We ran r2SCAN+rVV10 on amorphous Ge5Se95 (remark: a learned potential made the glass) and found that its density (d) is 4.189 g cm⁻³, its Young's modulus is 11.6 GPa, its average atomic coordination is 2.10 and its formation energy E_f is 0.0504 eV atom⁻¹.

When amorphous Sb50As15Te35 is calculated with r2SCAN with HSE06's shift (remark: a learned potential made the glass; this method failed a lab check: Tauc gap, between like materials), the calculated Tauc gap energy E_T is 0.448 eV.

We ran r2SCAN+rVV10 on amorphous 96.4SiO2–3.6La2O3 (mol%) (remark: a learned potential made the glass) and found that its density (d) is 2.483 g cm⁻³, its Young's modulus is 65.5 GPa, its average coordination number of the cations is 4.10, its average distance between bonded atoms is 1.695 Å and its formation energy E_f is -3.02 eV atom⁻¹.

We ran r²SCAN on amorphous 66.7HfO2–24.7Nb2O5–8.7Ta2O5 (mol%) (remark: a learned potential made the glass) and found that its total dielectric constant (electronic + ionic) is 18.4.

When amorphous Co72Fe15B13 is calculated with r²SCAN (remark: a learned potential made the glass), the density (d) is 8.354 g cm⁻³, the average atomic coordination is 12.3, the average distance between bonded atoms is 2.451 Å and the formation energy E_f is 0.0462 eV atom⁻¹.

When amorphous Fe71B29 is calculated with r²SCAN (remark: a learned potential made the glass), the density (d) is 7.178 g cm⁻³, the average atomic coordination is 12.0, the average distance between bonded atoms is 2.415 Å and the formation energy E_f is -0.0230 eV atom⁻¹.

We ran r2SCAN+rVV10 on amorphous Si73N27 (2.700 g/cm3) (remark: a learned potential made the glass) and found that its Young's modulus is 160 GPa, its average atomic coordination is 3.75, its average distance between bonded atoms is 2.090 Å, its formation energy E_f is -0.290 eV atom⁻¹ and its pressure is 2.2 GPa.

When amorphous Sb40As7Se53 is calculated with r2SCAN+rVV10 (remark: a learned potential made the glass), the density (d) is 5.241 g cm⁻³, the Young's modulus is 19.3 GPa, the average atomic coordination is 2.57, the average distance between bonded atoms is 2.646 Å and the formation energy E_f is -0.144 eV atom⁻¹.

We ran r2SCAN+rVV10 on amorphous La50Hf36Bi14 oxide (remark: a learned potential made the glass) and found that its density (d) is 7.573 g cm⁻³, its Young's modulus is 88.1 GPa, its average coordination number of the cations is 6.29, its average distance between bonded atoms is 2.323 Å and its formation energy E_f is -3.44 eV atom⁻¹.

We ran r²SCAN on amorphous Zn60Ga40 oxide (remark: a learned potential made the glass) and found that its total dielectric constant (electronic + ionic) is 11.8.

We ran r²SCAN on amorphous Fe48Co30B17W5 (remark: a learned potential made the glass) and found that its density (d) is 8.618 g cm⁻³, its average atomic coordination is 12.2, its average distance between bonded atoms is 2.479 Å and its formation energy E_f is 0.0506 eV atom⁻¹.

When amorphous P15Ge11Te39Se35 is calculated with r2SCAN with HSE06's shift (remark: a learned potential made the glass), the refractive index n at λ = 1550 nm is 3.540.

We ran r2SCAN+rVV10 on amorphous B70Li30 oxide (remark: a learned potential made the glass) and found that its average distance between bonded atoms is 1.615 Å and its formation energy E_f is -2.52 eV atom⁻¹.

When amorphous Si72B22Ca6 oxynitride with 67% N is calculated with r2SCAN with HSE06's shift (remark: a learned potential made the glass), the calculated Tauc gap energy E_T is 4.82 eV and the refractive index n at λ = 633 nm is 1.812.

We ran r²SCAN on amorphous 62.1SiO2–24.8La2O3–13.1Al2O3 (mol%) (remark: a learned potential made the glass) and found that its energy of formation is -3.283 eV atom⁻¹.

We ran r²SCAN on amorphous Si0.95Al0.05O0.407N1.046 (remark: a learned potential made the glass) and found that its total dielectric constant (electronic + ionic) is 7.29.

We ran r2SCAN with HSE06's shift on amorphous Ge29As5Se66 (remark: a learned potential made the glass) and found that its refractive index n at λ = 1550 nm is 2.489.

We ran r2SCAN+rVV10 on amorphous 29.7Al2O3–55.1HfO2–15.2Ta2O5 (mol%) (remark: a learned potential made the glass) and found that its density (d) is 7.030 g cm⁻³, its Young's modulus is 142 GPa, its average coordination number of the cations is 5.58, its average distance between bonded atoms is 1.977 Å and its formation energy E_f is -3.36 eV atom⁻¹.

When amorphous Ge36Se32Te32 is calculated with r²SCAN (remark: a learned potential made the glass), the total dielectric constant (electronic + ionic) is 15.4.

When amorphous Co63Zr14Ta12Fe11 is calculated with r²SCAN (remark: a learned potential made the glass), the density (d) is 9.691 g cm⁻³, the average distance between bonded atoms is 2.667 Å and the formation energy E_f is -0.00514 eV atom⁻¹.

We ran r²SCAN on amorphous Hf0.9Al0.05La0.05O0.78N0.78 (remark: a learned potential made the glass) and found that its total dielectric constant (electronic + ionic) is 24.0.

When amorphous 90TiO2–10SiO2 (mol%) is calculated with r2SCAN+rVV10 (remark: a learned potential made the glass), the density (d) is 3.742 g cm⁻³, the Young's modulus is 121 GPa, the average coordination number of the cations is 5.39, the average distance between bonded atoms is 1.906 Å and the formation energy E_f is -3.24 eV atom⁻¹.

When amorphous 71.8SiO2–19.2K2O–9B2O3 (mol%) is calculated with r²SCAN (remark: a learned potential made the glass), the total dielectric constant (electronic + ionic) is 5.56.

When amorphous Ge31Te57Se12 is calculated with r2SCAN+rVV10 (remark: a learned potential made the glass), the density (d) is 5.224 g cm⁻³, the Young's modulus is 21.0 GPa, the average atomic coordination is 2.67, the average distance between bonded atoms is 2.622 Å and the formation energy E_f is 0.00925 eV atom⁻¹.

When amorphous Si0.95Zr0.05ON0.667 is calculated with r²SCAN (remark: a learned potential made the glass), the total dielectric constant (electronic + ionic) is 5.81.

We ran r2SCAN+D3 on amorphous Ge19Sb8S64.2Te8.8 (remark: a learned potential made the glass) and found that its energy of formation is -0.187 eV atom⁻¹.

We ran r2SCAN with HSE06's shift on amorphous Ge20Te50Se25S5 (remark: a learned potential made the glass; this method failed a lab check: Tauc gap, between like materials) and found that its calculated Tauc gap energy E_T is 0.953 eV.

When amorphous 59.2ZrO2–18.3Bi2O3–22.5TiO2 (mol%) is calculated with r2SCAN+rVV10 (remark: a learned potential made the glass), the density (d) is 6.290 g cm⁻³, the Young's modulus is 93.7 GPa, the average coordination number of the cations is 5.95, the average distance between bonded atoms is 2.146 Å and the formation energy E_f is -2.94 eV atom⁻¹.

When amorphous Si46Y27Al16.5Ta10.5 oxide is calculated with r²SCAN (remark: a learned potential made the glass), the energy of formation is -3.183 eV atom⁻¹.

When amorphous 28Al2O3–47.8SiO2–10.4Y2O3–13.8TiO2 (mol%) is calculated with r²SCAN (remark: a learned potential made the glass), the energy of formation is -3.143 eV atom⁻¹.

When amorphous Si0.5Al0.34Y0.16O1.384N0.244 is calculated with r2SCAN with HSE06's shift (remark: a learned potential made the glass), the calculated Tauc gap energy E_T is 5.63 eV and the refractive index n at λ = 633 nm is 1.713.

We ran r2SCAN+rVV10 on amorphous Ge26Se52Te22 (remark: a learned potential made the glass) and found that its density (d) is 4.490 g cm⁻³, its Young's modulus is 14.4 GPa, its average atomic coordination is 2.53, its average distance between bonded atoms is 2.455 Å and its formation energy E_f is -0.123 eV atom⁻¹.